Task: estimate the LDA result for a neutral nitrogen vacancy defect (Va_N) (next to 1 Cr, 3 Ti and 2 V) in CrN₆Ti₄V (space group C2/m, No. 12) (vs. pure elements, 24 atoms/cell) (remark: doubtful: it includes the strain energy of another functional's geometry).
Answer: formation energy 2.98 eV

Task: estimate the TM result for a neutral vanadium vacancy defect (Va_V) in CNbSnV (space group P6̄m2, No. 187) (vs. pure elements, 32 atoms/cell) (remark: doubtful: it includes the strain energy of another functional's geometry).
Answer: formation energy 2.74 eV